Computed values

compound	symmetry	expt.	theory	remark	calculated bandgap [eV]
Li2MnCrF6	P1	-	HSE	-	3.99
TmNi2SbO6	R3, #146	-	HSE	4f levels left out	4.23
silver aluminate	I-42d, #122	AgAlO2 (orthorhombic β, Pna21): band gap 2.95 eV	r²SCAN	-	1.17
C16H30N2NiO10	P-1	-	r2SCAN+rVV10	-	2.88
Sr2BiV3O11	P-1, #2	-	HSE	-	4.05
SrAgScTe2Se	Cmcm, #63	-	HSE	-	1.25
BaNi2(PO4)2	R-3, #148	-	HSE	-	5.60
CrPSe2S2	C2/m, #12	-	r2SCAN+rVV10	-	0.79
BaVO3(IO3)	P1, #1	-	HSE	-	4.03
CuInAl4S8	R3m	-	r²SCAN	-	1.32
Y8P3Te4S	R-3m	-	r2SCAN+rVV10	-	0.00
Nb3MoO8	Cm	-	r2SCAN+U	-	0.38